crystal; case; theory; remark; G_rel of the reactant complex (RC) at 25 °C, with the infinitely separated reactants set to zero [kJ/mol]; Gibbs energy of the transition state relative to the separated reactants (Ge-O forms, H-O forms, Ge-H breaks and O-Cl breaks, 25 °C) [kJ/mol]; Gibbs free energy of the product complex relative to the separated reactants at 25 °C [kJ/mol]
aqueous Ge–H oxidation of germanium, modeled as a GeH(GeH3)2-H cluster, with HOCl as the oxidant; oxidation in a single elementary step, 1 molar etchant, 3 more waters included explicitly; LC-ωPBE-D3(BJ)/SMD//B3LYP-D4; this method missed its lab check; 26.2; 146.9; -304.3